First-principles data

1. hexagonal BiCs3Sn3 (P63): r2SCAN+rVV10 net moment 0.0 μB/atom
2. NiMn12Cl21F5 (P1): r2SCAN+U+rVV10 (remark: the magnetic order is undecided) net moment 1.6 μB/atom
3. hexagonal AsCs2K (P63/mmc): DFT-HSE06 computed least direct gap 0.87 eV
4. monoclinic KO5TcV (P21/m): r2SCAN+U energy of formation -2.2 eV/atom
5. inverse trirutile Cr2WO6 (P42/mnm): DFT-r2SCAN density 6.85 g/cm³, energy above competing phases -14 meV/atom, cohesive energy 5.95 eV/atom; vs experiment: density 6680 kg/m³, or 6.68 g/cm³
6. LiTiF4 (I41md): DFT-r2SCAN volume 11 Å³/atom
7. monoclinic iron(II) oxide (FeO) (C2/c): r2SCAN+U spin polarisation of a current along its best direction 0.0 %, largest altermagnetic splitting 0.00 eV, mean altermagnetic splitting 0.000 eV, lead of the best altermagnetic order over the best other -18.5 meV per magnetic atom
8. cubic CrMn (Pm-3m): DFT-PBE energy of formation 0.1 eV/atom